Computed values

We ran HISS on Ge_Si–Naᵢ in low quartz (SiO₂) (spin magnetic moments of 0 and 1 μB in charge states +1 and 0, respectively, metastable in charge state +1) (remark: one charge is never the lowest (negative U); one vibration describes it poorly; such values missed their lab check) and found that its Huang–Rhys factor S for relaxation in charge state +1 from the geometry of charge state 0 is 130, its effective harmonic phonon energy of the q = +1 potential energy curve in the +1/0 configuration coordinate diagram is 22 meV, its effective harmonic phonon energy of the q = 0 potential energy curve in the +1/0 configuration coordinate diagram is 28 meV and its emission bandwidth at 0 K for hole capture by a center of charge 0 is 0.67 eV.
When N_O in polar orthorhombic HfO₂ (space group Pca2₁) (3-coordinate O site, mean O–Hf bond length 2.10 Å, spin-only moments 0 μB (charge +1) and 1 μB (charge 0)) is calculated with r²SCAN (remark: a lower electronic state was found; one vibration describes it poorly; such values missed their lab check), the Huang–Rhys factor S for relaxation in charge state +1 from the geometry of charge state 0 is 27, the effective harmonic phonon energy of the q = +1 potential energy curve in the +1/0 configuration coordinate diagram is 50 meV, the Huang–Rhys factor S for relaxation in charge state 0 from the geometry of charge state +1 is 110 and the effective harmonic phonon energy of the q = 0 potential energy curve in the +1/0 configuration coordinate diagram is 36 meV.
When Al_Si–Hᵢ in β-Si₃N₄ (spin-polarized, total moment 1 μB at charge state -1 and 0 μB at charge state -2) is calculated with DD-r²SCAN (remark: one charge is never the lowest (negative U); it has rearranged away from the named sites; the pair isn't bound at some charges; one vibration describes it poorly; such values missed their lab check), the Huang–Rhys factor S for relaxation in charge state -1 from the geometry of charge state -2 is 39, the effective harmonic phonon energy of the q = -1 potential energy curve in the -1/-2 configuration coordinate diagram is 55 meV, the Huang–Rhys factor S for relaxation in charge state -2 from the geometry of charge state -1 is 16, the effective harmonic phonon energy of the q = -2 potential energy curve in the -1/-2 configuration coordinate diagram is 103 meV, the emission linewidth at 0 K for electron capture by the -1 charge state is 0.47 eV and the emission bandwidth at 0 K for hole capture by a center of charge -2 is 0.64 eV.
When P_C–Hᵢ in 4H-SiC (at the h site of C, total magnetic moment 0 μ_B for q = +2 and 1 μ_B for q = +1, metastable configuration for q = +2) is calculated with HISS (remark: one charge is never the lowest (negative U); the pair isn't bound at some charges; one vibration describes it poorly; such values missed their lab check), the Huang–Rhys factor S for relaxation in charge state +2 from the geometry of charge state +1 is 24, the effective harmonic phonon energy of the q = +2 potential energy curve in the +2/+1 configuration coordinate diagram is 84 meV and the effective harmonic phonon energy of the q = +1 potential energy curve in the +2/+1 configuration coordinate diagram is 83 meV.